DFT results

We ran DFT (PBEsol) on the TlZnCl$_{3}$(001) surface (space group #12) (9.7 Å thick film) and found that its γ$_{surf}$ is 0.05 J/m².
We ran PBEsol+DMFT on substitutional Bi on the Ti site in AgCrTiS$_{4}$ (space group #24) (1 out of 4) and found that its largest long-lived d-shell local moment in the paramagnetic state is 3.038 μB and its maximum equal-time d-shell moment is 3.275 μB.
We ran DFT (r2SCAN) on the CaScNi$_{2}$Al$_{4}$(010) surface (space group #38) (10.0 Å thick film) and found that its near-Fermi-level density of states (DOS, window half-width ≈ 0.2 eV) is 0.569 states/eV per atom.
When PtSnMoS6 (space group P312) is calculated with hybrid DFT (HSE06), the theoretical band gap is 0.38 eV.